Computed values

A (11-20)-oriented surface of TaNiCu in P-6m2, No. 187 (t$_{film}$ = 6.2 Å) was studied in hybrid DFT (HSE06) (remark: doubtful: it includes the strain energy of another functional's geometry), where its surface formation energy equals 2.49 J/m2.

Within DFT (r2SCAN), a (010)-oriented surface of TiBi$_2$ in Fddd, No. 70 (t$_{film}$ = 5.1 Å) is found to have a surface formation energy of 0.74 J/m2.

Within PET-OMat-S (machine-learned potential), a (11-20)-oriented surface of Pt$_2$PdNi$_3$ in P3m1, No. 156 (t$_{film}$ = 8.0 Å) is found to have a surface formation energy of 2.05 J/m2.

A (100)-oriented surface of Cs$_2$SCl$_4$Br$_2$ in I4/mmm, No. 139 (t$_{film}$ = 11.1 Å) was studied in DFT (r2SCAN), where its surface formation energy equals 0.13 J/m2.

A (110)-oriented surface of Ti$_3$MoCu$_2$ in P4/mmm, No. 123 (t$_{film}$ = 8.9 Å) was studied in PET-OMAD-S (machine-learned potential), where its surface formation energy equals 1.97 J/m2.

Within MACE-MPA-0 (machine-learned potential), the (110) surface of In2Te in C2/m (12.4 Å film) (remark: doubtful) is found to have a surface formation energy of 0.24 J/m2.

A (010)-oriented surface of CeRuSn in C2/m, No. 12 (t$_{film}$ = 9.5 Å) was studied in DFT (r2SCAN), where its surface formation energy equals 1.20 J/m2.

A (100)-oriented surface of Ca$_3$PdZn$_8$ in C2/m, No. 12 (t$_{film}$ = 4.4 Å) was studied in r2SCAN+D3(BJ)-ATM, where its surface formation energy equals 1.04 J/m2.

Within r2SCAN+D4, a (100)-oriented surface of NaAuO$_2$ in Cmcm, No. 63 (t$_{film}$ = 5.4 Å) is found to have a surface formation energy of 0.39 J/m2.

Within optPBE-vdW, the (11-20) surface of YbZnSn in P63mc (9.2 Å film) (remark: doubtful: it includes the strain energy of another functional's geometry) is found to have a surface formation energy of 1.00 J/m2.

The (010) surface of Ba3Ag5 in Cmcm (11.6 Å film) was studied in DFT-PBEsol, where its surface formation energy equals 0.45 J/m2.

A (010)-oriented surface of CdZn$_2$S$_3$ in Cc, No. 9 (t$_{film}$ = 17.6 Å) was studied in Stillinger-Weber (force field), where its surface formation energy equals 1.06 J/m2.

Within DFT (r2SCAN), the (11-20) surface of Sr2P in R-3m (6.7 Å film) is found to have a surface formation energy of 0.64 J/m2.

Within BEEF-vdW, the (100) surface of ZrPd2Al5 in I4/mmm (8.2 Å film) (remark: doubtful: it includes the strain energy of another functional's geometry) is found to have a surface formation energy of 1.67 J/m2.

A (001)-oriented surface of HfTaSi in I4/mmm, No. 139 (t$_{film}$ = 14.5 Å) was studied in r2SCAN+rVV10 (remark: doubtful: it includes the strain energy of another functional's geometry), where its surface formation energy equals 2.28 J/m2.

Within SevenNet-0 (machine-learned potential), a (100)-oriented surface of W$_3$CrB$_4$ in Imm2, No. 44 (t$_{film}$ = 7.7 Å) is found to have a surface formation energy of 2.80 J/m2.

Within DFT-PBEsol, a (11-20)-oriented surface of Co$_3$Cu in R-3m, No. 166 (t$_{film}$ = 6.1 Å) is found to have a surface formation energy of 2.65 J/m2.

A (010)-oriented surface of Ti$_5$Nb in Amm2, No. 38 (t$_{film}$ = 9.8 Å) was studied in vdW-DF2 (remark: doubtful: it includes the strain energy of another functional's geometry), where its surface formation energy equals 1.75 J/m2.

A (010)-oriented surface of La$_3$NPBi in P2$_1$/m, No. 11 (t$_{film}$ = 8.6 Å) was studied in PET-OMat-S (machine-learned potential), where its surface formation energy equals 0.76 J/m2.

A (001)-oriented surface of BaMgO$_2$ in Pnma, No. 62 (t$_{film}$ = 18.0 Å) was studied in HISS+SOC (remark: doubtful: it includes the strain energy of another functional's geometry), where its surface formation energy equals 0.92 J/m2.

A (110)-oriented surface of ScHfIrCo in F-43m, No. 216 (t$_{film}$ = 4.5 Å) was studied in r2SCAN+SOC, where its surface formation energy equals 1.95 J/m2.

A (001)-oriented surface of RuNi$_4$ in Immm, No. 71 (t$_{film}$ = 12.4 Å) was studied in SevenNet-0 (machine-learned potential), where its surface formation energy equals 2.14 J/m2.

A (101)-oriented surface of YScAs in P4/nmm, No. 129 (t$_{film}$ = 3.6 Å) was studied in HISS (remark: doubtful: it includes the strain energy of another functional's geometry), where its surface formation energy equals 1.14 J/m2.

A (100)-oriented surface of Ba$_2$O in P4/nmm, No. 129 (t$_{film}$ = 10.1 Å) was studied in r2SCAN+SOC, where its surface formation energy equals 0.28 J/m2.

A (110)-oriented surface of MgTaIrZn in F-43m, No. 216 (t$_{film}$ = 17.7 Å) was studied in r2SCAN+SOC, where its surface formation energy equals 1.86 J/m2.

Within PET-OMat-S (machine-learned potential), a (11-20)-oriented surface of MgYAlGe$_2$ in P3m1, No. 156 (t$_{film}$ = 6.4 Å) is found to have a surface formation energy of 0.95 J/m2.

Within hybrid DFT (HSE06), a (10-11)-oriented surface of Nb$_6$Ni$_7$ mu phase (t$_{film}$ = 8.2 Å) (remark: doubtful: it includes the strain energy of another functional's geometry) is found to have a surface formation energy of 2.67 J/m2.

A (100)-oriented surface of ErSF in P4/nmm, No. 129 (t$_{film}$ = 5.6 Å) was studied in DFT-PBEsol (remark: not the ground state), where its surface formation energy equals 0.70 J/m2.

The (001) surface of SrMnZrN3 in P21/m (14.6 Å film) was studied in MACE-MPA-0 (machine-learned potential), where its surface formation energy equals 1.22 J/m2.

A (010)-oriented surface of AgInHfS$_3$ in Cmcm, No. 63 (t$_{film}$ = 15.0 Å) was studied in DFT (r2SCAN) (remark: doubtful: it includes the strain energy of another functional's geometry), where its surface formation energy equals 0.40 J/m2.

Within DFT-PBEsol, a (010)-oriented surface of Ca$_2$Bi$_3$ in C2/m, No. 12 (t$_{film}$ = 9.0 Å) is found to have a surface formation energy of 0.74 J/m2.

A (11-20)-oriented surface of CoAg in P3m1, No. 156 (t$_{film}$ = 5.4 Å) was studied in DFT-PBEsol, where its surface formation energy equals 1.53 J/m2.